Q: What does r2SCAN meta-GGA give for Li2MgGeS4 (I-4)?
A: The a-axis lattice constant is 5.627 Å, the unit cell dimension c is 10.57 Å, the ρ_calc is 2.373 g/cm³, the average distance from each atom to its closest neighbor is 2.308 Å and the mean S–neighbor distance (4 nearest neighbors) is 2.392 Å.

Task: estimate the PET-OMat-S (machine-learned potential) result for tetragonal Pt3CaSi (I4mm, No. 107).
Answer: volume 18.1 A^3/atom